Computed values

When the H3O⁺-assisted cleavage of the Si-Si bond in the silicon model cluster Si(SiH3)2(OH)-SiH3 by HF in water (+3 explicit H2O, [preassociated etchant] = 1 M, direct path, no adduct, not the lowest found) is calculated with ωB97M-V/C-PCM//B3LYP-D4 (remark: this method missed its lab check; a structure keeps a stray imaginary mode), the largest free energy barrier at 25 °C measured from the reactants or any preceding minimum is 149.8 kJ/mol.
When SiMe3(OH) adsorbed on β-Si3N4(0001) with 6.0 NH2 and 6.0 NH per nm² (molecularly adsorbed at 0.67 per nm²) is calculated with r2SCAN+rVV10, the d_min(H···N) for O-H···N hydrogen bonds donated by the adsorbate is 1.70 Å, the largest adsorption-induced change in O-H bond length is 0.051 Å and the largest adsorption-induced change in Si-C bond length is 0.011 Å.